Computed values

crystal & symmetry & case & method & mean isomer shift against Ir metal [mm/s] \\
\hline
B2 Ir5 Mg1 Y2 & P4/mbm & 193Ir Mössbauer parameters & DFT (r2SCAN) & -0.02 \\
TiIr & Amm2 & 193Ir Mössbauer spectrum & DFT (r2SCAN) & 1.35 \\
Fe1 Ir2 Pt1 & I-4m2 & 193Ir Mössbauer parameters & DFT (r2SCAN) & 0.02 \\
Ge4 Ir3 Pd1 Y2 & P-4m2 & 193Ir Mössbauer parameters & DFT (r2SCAN) & 0.39 \\
Ga3 Ir4 Mg1 & R-3m & 193Ir Mössbauer parameters & DFT (r2SCAN) & -1.05 \\
Ir5 Ru3 & I-4m2 & 193Ir Mössbauer parameters & DFT (r2SCAN) & 0.57 \\
Co1 Ir8 & I4/mmm & 193Ir Mössbauer parameters & DFT (r2SCAN) & 0.20 \\
Ti4CoIr3 & I4/mmm & 193Ir Mössbauer spectrum & DFT (r2SCAN) & 1.80 \\
Co1 Ir3 & P-6m2 & 193Ir Mössbauer parameters & DFT (r2SCAN) & 0.19 \\
Y2VIr4Ge3 & P-4m2 & 193Ir Mössbauer spectrum & DFT (r2SCAN) & 0.40 \\
Ga1 Ir6 Sc5 & Immm & 193Ir Mössbauer parameters & DFT (r2SCAN) & 0.59 \\
Ga2 Ir1 Sc6 & Immm & 193Ir Mössbauer parameters & DFT (r2SCAN) & 1.75 \\
Ir8 Y3 Zr1 & R3m & 193Ir Mössbauer parameters & DFT (r2SCAN) & 1.03 \\
Hf1 Ir5 Ta4 & P4/mmm & 193Ir Mössbauer parameters & DFT (r2SCAN) & 0.93 \\
As3 Ca2 Ge1 Ir4 & P-4m2 & 193Ir Mössbauer parameters & DFT (r2SCAN) & -0.33 \\
Ba1 Ir2 Sn4 & Pnma & 193Ir Mössbauer parameters & DFT (r2SCAN) & -0.36 \\
As3 Ir4 La2 Sc1 & P-4m2 & 193Ir Mössbauer parameters & DFT (r2SCAN) & -0.29 \\
CuIrS2 & P2/m & 193Ir Mössbauer spectrum & DFT (r2SCAN) & -0.69 \\
Sr2Ir12Si7 & P-6 & 193Ir Mössbauer spectrum & DFT (r2SCAN) & -0.47 \\
Zr3MnIr2 & Cmmm & 193Ir Mössbauer spectrum & DFT (r2SCAN) & 1.71 \\
Ir3 La2 Mg1 Sb4 & P-4m2 & 193Ir Mössbauer parameters & DFT (r2SCAN) & -0.48 \\
Ir4 La2 Mg1 Si3 & P-4m2 & 193Ir Mössbauer parameters & DFT (r2SCAN) & 0.74 \\
Ge4 Ir3 Ru1 Y2 & P-4m2 & 193Ir Mössbauer parameters & DFT (r2SCAN) & 0.47 \\
Ge4 Ir3 Mn1 Y2 & P-4m2 & 193Ir Mössbauer parameters & DFT (r2SCAN) & 0.45 \\